First-principles data

MgP2TiS6 [C2] was studied in PBE+rVV10L (remark: not the ground state), where its total magnetic moment per atom equals 0.17 Bohr magnetons per atom.
Within DFT-LDA, a (11-20)-oriented slab of CuNi (thickness ≈ 7 Å, indexed as {110} in the underlying cubic cell, Ru substituted for the outermost Cu) is found to have a total magnetic moment per atom of 0.51 Bohr magnetons per atom.
FeCoNi4B6 [Cm] was studied in DFT-LDA, where its total magnetic moment per atom equals 0.05 Bohr magnetons per atom.
Within DFT-LDA, Sn2CoFe [P6/mmm] is found to have a total magnetic moment per atom of 0.40 Bohr magnetons per atom.
The (10-10) surface of RhCo [R-3m] (3.8 Å film) was studied in DFT (PBEsol), where its total magnetic moment per atom equals 1.30 Bohr magnetons per atom.
The (100) surface of FePtPd2Ni2 [C2] (8.7 Å film) was studied in DFT (PBEsol), where its total magnetic moment per atom equals 0.90 Bohr magnetons per atom.
CuCo(11-20) surface [P-6m2] (7.5 Å thick film) was studied in optB86b-vdW, where its total magnetic moment per atom equals 0.82 Bohr magnetons per atom.
Within DFT (PBE), α-elemental iron(111) surface (5.6 Å thick film) is found to have a total magnetic moment per atom of 2.64 Bohr magnetons per atom.
A (010)-oriented slab of GaTi2Si (around 10 Å in thickness, indices relative to the ordered structure's axes, outermost Ga exchanged for Cd) was studied in MS2, where its total magnetic moment per atom equals 0.31 Bohr magnetons per atom.
NiPtCu4Fe2 [Amm2] was studied in revTPSS, where its total magnetic moment per atom equals 0.87 Bohr magnetons per atom.
Ni2Pt(001) surface [P2/m] (18.8 Å thick film) was studied in DFT (PBEsol), where its total magnetic moment per atom equals 0.55 Bohr magnetons per atom.
Within r2SCAN meta-GGA, the (100) surface plane of dicobalt silicide (Co2Si) [Pnma] (4.8 Å thick film) is found to have a total magnetic moment per atom of 0.85 Bohr magnetons per atom.